{"formula": "Mg diffusion along the Σ = 5 symmetrical [001] tilt boundary on the (310) plane in body-centred cubic Mo", "xc": "PBEsol", "remark": "the same calculation in r2SCAN missed its lab check", "diffusion barrier of the Mg_MoV_Mo pair along [001] [eV]": 2.26, "diffusion barrier of the Mg_MoV_Mo pair along [1-30] [eV]": 2.40}